First-principles data

According to vdW-DF2, tricarbonyl(1,3-cyclohexadiene)ruthenium adsorbed on bare Ru(0001) (coverage 0.99 per nm², intact) (remark: at best metastable, as a reacted form is lower in r2SCAN+rVV10) has a shortest C(adsorbate)-Ru(surface) bond length of 2.06 Å.